Calculated properties

We ran RPBE on an Ir adatom on Cu(111) (remark: the same calculation in r2SCAN+rVV10 missed its lab check on barriers) and found that its lowest hopping diffusion barrier is 0.079 eV.

When an added F atom (bonded to 1 In at 2.11 Å; 2.6 Å into the amorphous In3GaZn2O8 from the interface) at an O vacancy with added F (charge +1; 2.6 Å into the amorphous In3GaZn2O8 from the interface) in a stack of amorphous Al2O3 on amorphous In3GaZn2O8 is calculated with PBEsol ΔSCF on HSE06 geometries (remark: atoms' shifts narrowly missed their lab check; one small model of the interface), the F 1s core-level binding energy referenced to the a-In3GaZn2O8 VBM (calibrated against one experimental line) is 684.14 eV.

We ran r2SCAN+rVV10//rev-vdW-DF2 on the reaction SiCl3CH2CHCH2* → CH2CHCH2* + SiCl3* on Ni/Si-terminated NiSi(111) (remark: the same calculation in rev-vdW-DF2 missed its lab check; only an estimate, as no saddle converged) and found that its ETS − EIS, with the adsorbed reactant as initial state is 2.36 eV and its energy of the activated complex relative to the reactant in the gas phase is 0.31 eV.

We ran LAK on r2SCAN geometries on an In atom (bonded to 5 O; 3.93 Å from the defect) at an O vacancy (charge +2; the missing O was bonded to 2 In and 2 Zn; nearest metals In at 2.2 Å, Zn at 2.5 Å, Zn at 2.5 Å, In at 2.7 Å and In at 3.2 Å) in amorphous In-Zn oxide (In:Zn = 1:3) (remark: such values missed their lab check, which had only other elements; a learned potential made the glass) and found that its ¹¹⁵In quadrupole coupling C_Q (eQV_zz/h) is -183 MHz.

We ran B3LYP-D4/C-PCM on the aqueous cleavage of the Ga-P bond of Ga(OH)2(H2O)-PH2 (a cluster model of GaP) by water (1 further explicit water, in pure water, hydrolysis) (remark: this method missed its lab check; the metal has fewer neighbors than in many solids, so may react far more easily than its film; the metal may hold too few waters; ωB97M-V's barriers on metals are below measured ones) and found that its ΔG at 25 °C from the lower to the upper of the two points defining the ωB97M-V barrier is 57.7 kJ mol⁻¹.

We ran optB88-vdW//rev-vdW-DF2 on HCOOH(ads) → CHOH(ads) + O(ads) on Mo(110) at a F precoverage of 7.1 nm⁻² (1.12 nm² cell) (remark: the same calculation in rev-vdW-DF2 missed its lab check on clean surfaces' barriers; the barrier may be too high, as the path starts above the reactants' lowest state; the layer rearranges into a higher form than its reference, and a lower one may exist) and found that its change in transition-state energy from the clean surface, with both energies relative to the gas is 0.46 eV.

When copper interstitial at the Lomer edge dislocation in Ge (#227) (Burgers vector 1/2⟨110⟩, line along ⟨110⟩, glide plane (001), core structure: 5/7 ring, one defect per 16.1 Å of line) is calculated with HSE06 on r2SCAN geometries (remark: not checked against measurements; an electronic state is unsure; the crystal between the cell's cores is strongly sheared), the lowest-formation-energy charge state in the dislocation core, EF − EV = 12% of Eg is 1 e and the stable q (bulk site, EF 12% of the way from VBM to CBM) is 1 e.

When the bond scission of adsorbed SiF2N(CH3)2 that gives N(CH3)2* and SiF2* on Si-terminated WSi2(112) with the tetragonal crystal structure is calculated with optB88-vdW//rev-vdW-DF2 (remark: the same calculation in rev-vdW-DF2 missed its lab check), the ETS − EIS, with the adsorbed reactant as initial state is 0.64 eV.

When the complex formed by a C substitutional and the Cr interstitial in diamond cubic Si (#227) (charge 0, spin 2, about Cs symmetry, nucleus: Si with 3 Si at 2.31 to 2.36 Å and 1 Cr at 2.39 Å, 2.39 Å from the atom with the most spin) is calculated with DD-PBE0 on HSE06 geometries, the ∫(ρ↑ − ρ↓) dV over the atom's Voronoi cell is -0.061 electrons.

We ran DFT (r2SCAN) on Co diffusing by the vacancy mechanism in Al1 C1 Ta2 (#194) (on Al's site, paired with a vacancy of Al) and found that its magnetic moment of Co in the lowest-energy state is 1.85 Bohr magnetons, its relaxation volume in the lowest-energy state is -1.5 Å3, its nearest cobalt-tantalum separation in the lowest-energy state is 2.82 Å and its nearest cobalt-aluminum separation in the lowest-energy state is 2.94 Å.

We ran CCSD(T)//ωB97X-D3(BJ) on gaseous La(NH2)3 (name: triamidolanthanum) (remark: not checked against measurements) and found that its first vertical ionization energy is 8.34 eV, its IE_ad is 7.67 eV, its EA_ad is 0.32 eV and its vertical detachment energy (VDE) of the anion is 0.48 eV.

We ran HSE06 ΔSCF on r2SCAN+rVV10 geometries on a C atom (in C6H18N3Zr; bonded to 3 H and N; C-N 1.45 Å) of reacted ZrCp(NMe2)3 (split into C6H18N3Zr (on Al and O) and C5H5 (on Al)) on clean α-Al2O3(0001) slab (coverage 0.73 per nm²) (remark: not checked against measurements; other products may be lower) and found that its C 1s XPS peak shift on the binding-energy scale, referenced to the C site bonded to 3 H and N in the gas-phase ZrCp(NMe2)3 precursor is -0.76 eV.

We ran LAK on r2SCAN geometries on a Ga atom (bonded to 5 O; 3.83 Å from the defect) at an O vacancy holding two H (charge +2; as one H on metal and a hydroxyl; the missing O was bonded to 1 In and 2 Ga; nearest metals Ga at 1.6 Å, In at 2.1 Å, Ga at 2.7 Å, Ga at 3.0 Å and In at 3.2 Å) in amorphous In-Ga oxide (In:Ga = 1:1) (remark: such values missed their lab check; a learned potential made the glass) and found that its gallium-71 quadrupolar coupling C_Q is -16.1 MHz.

We ran DFT (r2SCAN) on an O atom (bonded to 3 Ga; 3.87 Å from the defect) at an O vacancy (charge 0; the missing O was bonded to 1 Ga and 3 Zn; nearest metals Ga at 1.6 Å, Zn at 1.7 Å, Zn at 2.5 Å, Zn at 2.6 Å and Zn at 3.7 Å) in reduced-density amorphous InGaZnO4 (ρ = 5.24 g cm⁻³) (remark: such values missed their lab check; a learned potential made the glass) and found that its ¹⁷O C_Q is 5.85 MHz and its quadrupolar asymmetry parameter ηQ is 0.20.

When the reaction N-H* + Si2Cl6 → N-Si(SiCl3)Cl2* + HCl on amorphous Si3N4 with surface densities of 4.3 NH2 and 4.3 NH per nm² (1.16 nm² cell) is calculated with r2SCAN+rVV10 (remark: one patch of a glass that a learned potential made; the slab has a lower form), the Si–N separation at the saddle point for the bond that forms is 1.82 Å, the dTS(N–H) of the bond cleaved in the reaction is 1.28 Å, the dTS(Si–Cl) of the bond cleaved in the reaction is 2.27 Å, the lower bound on the imaginary frequency of the transition state is 1022 1/cm and the ZPE correction to the transition-state energy, relative to the separated reactants is -0.02 eV.

When AlMe3 adsorbed on 4H-SiC(0001), with one H on each top Si atom (coverage 1.02 per nm², intact) is calculated with RPA+rSE@PBEsol//r2SCAN+rVV10 (remark: not checked against measurements; counts from the monomer, though the vapour can be largely dimers), the binding energy to the surface (negative if bound) is -0.34 eV.